Calculated properties

crystal; case; method; remark; result
Mo(110) on TiO2-ended BaTiO3(001) (cubic perovskite structure); -; r2SCAN+rVV10; this method failed a lab check: a work of adhesion's change between two substrates; "work of separation 2.36 J/m²; work of adhesion (at most twice the metal's surface energy) 2.36 J/m²; contact angle 108 degrees"
Hf5Si3/Si(100) Schottky junction, with interfacial H; -; r2SCAN with HSE06 band edges; this method failed its lab check; "electron barrier 0.28 eV; hole barrier 0.84 eV"
triclinic HfZrO4(001) [baddeleyite (001)] with a cubic YB12(100) overlayer; -; r2SCAN+rVV10 with HSE06 band edges; this method failed a lab check: a barrier's change between two metals on one substrate; "electron barrier 0.95 eV; hole barrier 4.42 eV"
(101)-oriented NiSi contact on (111)-oriented silicon, with sulfur substituted for silicon at the interface; 0.97×10¹⁴ per cm²; DFT-r2SCAN; "an idealized interface; this method failed its lab check"; "segregation energy (from the interior of Si) -3.15 eV; segregation energy (from the interior of NiSi) -2.63 eV; shift of the electron barrier (doped less clean) -0.08 eV"